Computed values

DFT (PBEsol) predicts that a neutral H interstitial in Li3Pb (Fm-3m) (32-atom cell, Pb-rich) has a defect formation energy of 0.30 eV.

DFT (PBEsol) gives neutral S_Zn (next to 1 S and 3 Se) in rhombohedral ordered ZnS0.5Se0.5 (#160) (relative to the pure elements, supercell of 28 atoms) a defect formation energy of 3.44 eV.

DFT (PBEsol) predicts that neutral V_Si (site 4 of 5) in trigonal ordered Ge0.375Si0.625 (#156) (32-atom simulation cell, Si-rich chemical potentials) has a defect formation energy of 2.51 eV.

rVV10 predicts that a neutral Sb vacancy in ScGe2SbTe5 (P3m1) (36-atom cell, from the pure elements) (remark: doubtful) has a defect formation energy of 1.04 eV.

DFT (PBE) gives neutral V_N in B1 InN (32-atom simulation cell, In-rich chemical potentials) a defect formation energy of 1.57 eV.

SevenNet-l3i5 (machine-learned potential) predicts that neutral V_Ni in tetragonal LaNi2Ge2 (#139) (relative to the pure elements, supercell of 25 atoms) has a defect formation energy of 0.75 eV.

MACE-MPA-0 (machine-learned potential) predicts that a neutral Ru vacancy in B2 RuAl (Pm-3m) (32-atom cell, Al-rich) has a defect formation energy of 0.06 eV.

DFT (PBE) gives a neutral Ge vacancy (site 2 of 3) in SnGe3Si2N8 (Pm) (28-atom cell, from the pure elements) a defect formation energy of 8.77 eV.

DFT (PBEsol) gives a neutral Co vacancy (site 2 of 2) in TaCo2 (R-3m) (under +1% of biaxial strain in the (111) plane, 24-atom cell, Co-rich) a defect formation energy of 2.42 eV.

WC gives neutral Ga_i in monoclinic GaAl5P2Sb4 (#8) (relative to the pure elements, supercell of 36 atoms) (remark: doubtful: it includes the strain energy of another functional's geometry) a defect formation energy of 1.25 eV.

DFT (PBEsol) predicts that neutral V_Bi in a sheet of BiSbTe3 (relative to the pure elements, supercell of 20 atoms) (remark: doubtful: it includes the strain energy of another functional's geometry) has a defect formation energy of 2.23 eV.

DFT (PBEsol) gives a neutral N vacancy in delta′-Ti2N (I41/amd) (30-atom cell, Ti-rich) a defect formation energy of 0.53 eV.